DFT results

Within LAK on r2SCAN geometries, an In atom (bonded to 5 O; 2.80 Å from the defect) at an O vacancy (charge 0; the missing O was bonded to 2 In, 1 Ga and 1 Zn; nearest metals Ga at 1.5 Å, Zn at 2.2 Å, In at 2.3 Å, In at 2.8 Å and Ga at 3.3 Å) in InGaZnO4 quenched into the amorphous state at 270 K ps⁻¹ (remark: such values missed their lab check, which had only other elements; a learned potential made the glass; the sign means little, as η is near 1) is found to have a nuclear quadrupole interaction constant C_Q(¹¹⁵In) of -291 MHz.

Within HSE06 on r2SCAN geometries, an In atom (with a share of the trapped electrons; neighbours O at 2.09, 2.13, 2.24, 2.30 and 2.48 Å; nearest metal In at 2.82 Å; 5.06 Å from the defect) at interstitial H (charge -1; as a hydroxyl; nearest metals In at 2.4 Å, In at 2.6 Å, In at 2.6 Å, In at 2.9 Å and In at 3.0 Å) in amorphous indium-zinc oxide (5:1 In:Zn) (remark: such values missed their lab check, which had only other elements; a learned potential made the glass; it may ionize in a larger cell; metals trap two of the electrons, and in HSE06 such forms are almost never as stable as charge +1; includes a lasting rearrangement of the glass) is found to have a nuclear quadrupole interaction constant C_Q(¹¹⁵In) of 276 MHz and a η (EFG) of 0.70.

An In atom (with a share of the trapped electrons; neighbours O at 2.11, 2.21, 2.31 and 2.52 Å; nearest metal Ga at 2.56 Å; 3.98 Å from the defect) at interstitial H (charge -1; as a hydroxyl; nearest metals Ga at 2.5 Å, In at 2.7 Å, Ga at 2.8 Å, In at 3.0 Å and Zn at 3.1 Å) in In-Ga-Zn oxide (amorphous, 1:1:2 metal atomic ratio) was studied in HSE06 on r2SCAN geometries (remark: such values missed their lab check, which had only other elements; a learned potential made the glass; the structure isn't a minimum in HSE06; metals trap two of the electrons, and in HSE06 such forms are almost never as stable as charge +1; includes a lasting rearrangement of the glass), where its nuclear quadrupole interaction constant C_Q(¹¹⁵In) equals -398 MHz and its η (EFG) equals 0.14.

An In atom (with a share of the trapped electrons; neighbours O at 2.11, 2.22, 2.23 and 2.41 Å; nearest metal In at 2.84 Å; 5.45 Å from the defect) at interstitial H (charge -1; as a hydroxyl; nearest metals Ga at 2.4 Å, In at 2.6 Å, Zn at 2.7 Å, In at 2.7 Å and In at 2.9 Å) in In-Ga-Zn oxide (amorphous, 3:1:2 metal atomic ratio) was studied in LAK on r2SCAN geometries (remark: such values missed their lab check, which had only other elements; a learned potential made the glass; metals trap two of the electrons, and in HSE06 such forms are almost never as stable as charge +1; includes a lasting rearrangement of the glass), where its nuclear quadrupole interaction constant C_Q(¹¹⁵In) equals -339 MHz and its η (EFG) equals 0.30.

An In atom (bonded to 6 O; 2.88 Å from the defect) at interstitial H (charge -1; as a hydroxyl; nearest metals In at 2.4 Å, In at 2.5 Å, In at 2.6 Å, Ga at 2.9 Å and In at 2.9 Å) in amorphous indium-gallium oxide (3:1 In:Ga) was studied in LAK on r2SCAN geometries (remark: such values missed their lab check, which had only other elements; a learned potential made the glass; it may ionize in a larger cell; metals trap two of the electrons, and in HSE06 such forms are almost never as stable as charge +1), where its nuclear quadrupole interaction constant C_Q(¹¹⁵In) equals 120 MHz.

Within HSE06 on r2SCAN geometries, an In atom (bonded to 7 O; to 6 O without the defect; 3.56 Å from the defect) at an O vacancy holding one H (charge -1; as H on metal; the missing O was bonded to 3 In and 1 Ga; nearest metals Ga at 1.7 Å, In at 1.8 Å, In at 2.5 Å, Ga at 3.6 Å and Ga at 3.7 Å) in amorphous indium-gallium oxide (1:1 In:Ga) (remark: such values missed their lab check, which had only other elements; a learned potential made the glass; metals trap two of the electrons, and in HSE06 such forms are almost never as stable as charge +1) is found to have a nuclear quadrupole interaction constant C_Q(¹¹⁵In) of 231 MHz.

An In atom (bonded to 5 O; 3.29 Å from the defect) at an O vacancy holding two H (charge +2; as one H on metal and a hydroxyl; the missing O was bonded to 3 In and 1 Zn; nearest metals Zn at 1.8 Å, In at 2.1 Å, In at 2.4 Å, In at 2.4 Å and Ga at 3.8 Å) in In-Ga-Zn oxide (amorphous, 2:1:1 metal atomic ratio) was studied in LAK on r2SCAN geometries (remark: such values missed their lab check, which had only other elements; a learned potential made the glass), where its nuclear quadrupole interaction constant C_Q(¹¹⁵In) equals 121 MHz.

Within HSE06 on r2SCAN geometries, an In atom (bonded to 6 O; 3.62 Å from the defect) at interstitial H (charge +1; as a hydroxyl; nearest metals Zn at 2.3 Å, Zn at 2.6 Å, In at 2.6 Å, In at 2.6 Å and Ga at 2.8 Å) in In-Ga-Zn oxide (amorphous, 5:1:3 metal atomic ratio) (remark: such values missed their lab check, which had only other elements; a learned potential made the glass) is found to have a nuclear quadrupole interaction constant C_Q(¹¹⁵In) of 166 MHz.

An In atom (bonded to 5 O at 2.06 to 2.21 Å) in In-Ga-Zn oxide (amorphous, 3:1:1 metal atomic ratio) (pristine structure from quench run 4) was studied in LAK on r2SCAN geometries (remark: such values missed their lab check, which had only other elements; a learned potential made the glass), where its nuclear quadrupole interaction constant C_Q(¹¹⁵In) equals 209 MHz.

Within r²SCAN, an In atom (bonded to 5 O; 3.79 Å from the defect) at interstitial H (charge +1; as a hydroxyl; nearest metals In at 2.6 Å, In at 2.6 Å, In at 2.7 Å, In at 3.2 Å and In at 3.5 Å) in In-Ga-Zn oxide (amorphous, 4:1:1 metal atomic ratio) (remark: such values missed their lab check, which had only other elements; a learned potential made the glass; the structure isn't a minimum in HSE06) is found to have a nuclear quadrupole interaction constant C_Q(¹¹⁵In) of -345 MHz and a η (EFG) of 0.89.

Within r2SCAN with semicore states, an In atom (bonded to 5 O at 2.09 to 2.25 Å) in In-Ga-Zn oxide (amorphous, 10:1:1 metal atomic ratio) (pristine structure from quench run 4) (remark: such values missed their lab check, which had only other elements; a learned potential made the glass) is found to have a nuclear quadrupole interaction constant C_Q(¹¹⁵In) of 380 MHz.

An In atom (bonded to 5 O at 2.06 to 2.24 Å) in amorphous In2O3 (defect-free, quenched sample 2) was studied in r²SCAN (remark: such values missed their lab check, which had only other elements; a learned potential made the glass), where its nuclear quadrupole interaction constant C_Q(¹¹⁵In) equals 181 MHz and its η (EFG) equals 0.28.